| Compound | Functional | ΔV (doped − undoped) [Å^3] | Energy retained once the dopant has been removed [eV] | Magnitude of the irreversible volume change left after dopant removal [Å^3] |
|---|---|---|---|---|
| Si-site P at the junction of amorphous Ti0.50(Si,Ge)0.50 with Si0.5Ge0.5 (sample no. 12, layer 2, site no. 2, local environment: 2 Ge, 2 Si) | DFT (r2SCAN) | 0.611 | 0.00098 | 0.17 |